{"formula": "formation of W(NH₂NH)(OH)F₄ from WOF₄ and N₂H₄ via gas-phase addition", "xc": "ωB97X-D3(BJ)", "reaction entropy at 298 K and 1 bar [J/(mol K)]": -173.4, "zero-point contribution to the reaction enthalpy [kJ/mol]": 5.0}
{"formula": "reaction OH* → H* + O* on Si-terminated tetragonal MoSi2(112) precovered with 7.3 O per nm²", "case": "surface cell area 1.24 nm²", "xc": "r2SCAN+rVV10//rev-vdW-DF2", "remark": "the same calculation in rev-vdW-DF2 missed its lab check on clean surfaces' barriers; the surface itself rearranges; the layer rearranges into a lower form than its reference; the layer has a lower arrangement that the search missed; counts from the reactant's rearranged layer; may include a further rebuilding of the surface", "activation barrier from the adsorbed reactant [eV]": 0.58, "reverse activation barrier from the separately adsorbed products [eV]": 1.77}
{"formula": "m-ZrO₂(010) with TiN(001) top and bottom electrodes and 5.5 additional O atoms per nm²", "case": "Ti atom (bonded to 1 O at 2.05 Å and 5 N at 2.08 to 2.15 Å; bonded to the added O; 4.2 Å into the electrode from the electrode's outer plane) at interstitial O (2.4 Å into the electrode from the electrode's outer plane) in a stack", "xc": "LAK ΔSCF on r2SCAN geometries", "remark": "atoms' shifts narrowly missed their lab check; one small model of the interface; includes a wider rearrangement of the stack; atoms move off their sites", "core-level Ti 2p3/2 binding energy (from the Fermi level, calibrated to one measured line) [eV]": 455.01, "core-level Ti 2p binding-energy shift (relative to the mean line inside the electrode without the defect) [eV]": 0.09}
{"formula": "process e⁻ + SnCl₃(NSi₂H₆) → SnCl₃ + NSi₂H₆⁻ (dissociative attachment, gas phase)", "xc": "ωB97M-V//ωB97X-D3(BJ)", "remark": "not checked against measurements", "thermochemical threshold energy at 0 K [eV]": 0.34}